Within DFT (r2SCAN), the point defect Ca_{Ga} in β-Ga2O3 (C2/m, #12) (6-fold O-coordinated Ga site, mean distance 2.00 Å, total magnetic moment 1 μB for q = 0 and 0 μB for q = -1) (remark: such values missed their lab check) is found to have a ħω_eff, charge state q = 0, along the 0/-1 configuration coordinate of 28 meV, a reorganization energy in charge state -1, from the optimized geometry of charge state 0 of 0.39 eV, a mean number of phonons emitted (Huang–Rhys factor) on relaxing in charge state -1 from the charge 0 geometry of 6.2, a ħω_eff, charge state q = -1, along the 0/-1 configuration coordinate of 36 meV and a PL band width W(0 K) for electron capture by the 0 state of 0.39 eV.
Within DFT (r2SCAN), H_{i}–O_{i} in m-HfO2 (total spin moment of 0 μB in the +1 charge state and 1 μB in the 0 charge state, with a metastable structure in the 0 charge state) (remark: one charge is never the lowest (negative U); such values missed their lab check) is found to have a ħω_eff, charge state q = +1, along the +1/0 configuration coordinate of 42 meV and a ħω_eff, charge state q = 0, along the +1/0 configuration coordinate of 30 meV.
Within hybrid DFT (HSE06), La_{Zr}–Vac_{O} in Hf1 O4 Zr1 (Pc, #7) (O site, CN = 1 Hf + 2 Zr, ⟨d⟩ = 2.11 Å, M = 1 μB (q = +2) and 0 μB (q = +1)) (remark: such values missed their lab check) is found to have a ħω_eff, charge state q = +2, along the +2/+1 configuration coordinate of 28 meV, a reorganization energy in charge state +1, from the optimized geometry of charge state +2 of 1.48 eV, a mean number of phonons emitted (Huang–Rhys factor) on relaxing in charge state +1 from the charge +2 geometry of 41, a ħω_eff, charge state q = +1, along the +2/+1 configuration coordinate of 31 meV and a PL band width W(0 K) for electron capture by the +2 state of 0.62 eV.
Within DFT (r2SCAN), the point defect Vac_{Ti} in tetragonal SrTiO3 (total spin moment of 1 μB in the -1 charge state and 0 μB in the -2 charge state, with a metastable structure in the -1 charge state) (remark: one charge is never the lowest (negative U); one charge would lose its carrier to a band; depends on the cell's size; may include a distortion of the host itself; such values missed their lab check) is found to have a ħω_eff, charge state q = -1, along the -1/-2 configuration coordinate of 25 meV, a reorganization energy in charge state -2, from the optimized geometry of charge state -1 of 1.34 eV, a mean number of phonons emitted (Huang–Rhys factor) on relaxing in charge state -2 from the charge -1 geometry of 33, a ħω_eff, charge state q = -2, along the -1/-2 configuration coordinate of 35 meV and a PL band width W(0 K) for electron capture by the -1 state of 0.64 eV.
The point defect Ir_{Ti} in rutile TiO2 (P42/mnm, #136) (net magnetization 2 μB (q = +3), 3 μB (q = +2)) was studied in DFT (r2SCAN) (remark: the spin is unsure; depends on the cell's size; such values missed their lab check), where its ħω_eff, charge state q = +3, along the +3/+2 configuration coordinate equals 49 meV, its reorganization energy in charge state +2, from the optimized geometry of charge state +3 equals 0.52 eV, its mean number of phonons emitted (Huang–Rhys factor) on relaxing in charge state +2 from the charge +3 geometry equals 7.7, its ħω_eff, charge state q = +2, along the +3/+2 configuration coordinate equals 52 meV and its PL band width W(0 K) for electron capture by the +3 state equals 0.46 eV.
The point defect Zn_{Hf} in hafnon (HfSiO4) (net magnetization 1 μB (q = +1), 0 μB (q = 0)) was studied in hybrid DFT (HSE06) (remark: the same atoms are lower as another defect; such values missed their lab check), where its ħω_eff, charge state q = +1, along the +1/0 configuration coordinate equals 26 meV, its reorganization energy in charge state 0, from the optimized geometry of charge state +1 equals 1.43 eV, its mean number of phonons emitted (Huang–Rhys factor) on relaxing in charge state 0 from the charge +1 geometry equals 39, its ħω_eff, charge state q = 0, along the +1/0 configuration coordinate equals 31 meV and its PL band width W(0 K) for electron capture by the +1 state equals 0.59 eV.
Within DD-r2SCAN, interstitial F in alpha-quartz SiO2 (P3221) (net spin 0 μB at charge +1 and 1 μB at charge 0, in a metastable form at charge +1) (remark: the same atoms are lower as another defect; one vibration describes it poorly; such values missed their lab check) is found to have a ħω_eff, charge state q = +1, along the +1/0 configuration coordinate of 46 meV, a mean number of phonons emitted (Huang–Rhys factor) on relaxing in charge state 0 from the charge +1 geometry of 230, a ħω_eff, charge state q = 0, along the +1/0 configuration coordinate of 26 meV and a PL band width W(0 K) for electron capture by the +1 state of 1.22 eV.
Within hybrid DFT (HSE06), O_{N}–O_{i} in beta-Si3N4 (3-fold Si-coordinated N site, mean distance 1.73 Å, total magnetic moment 1 μB for q = 0 and 0 μB for q = -1) (remark: such values missed their lab check) is found to have a ħω_eff, charge state q = 0, along the 0/-1 configuration coordinate of 40 meV, a reorganization energy in charge state -1, from the optimized geometry of charge state 0 of 1.43 eV, a mean number of phonons emitted (Huang–Rhys factor) on relaxing in charge state -1 from the charge 0 geometry of 32, a ħω_eff, charge state q = -1, along the 0/-1 configuration coordinate of 41 meV and a PL band width W(0 K) for electron capture by the 0 state of 0.56 eV.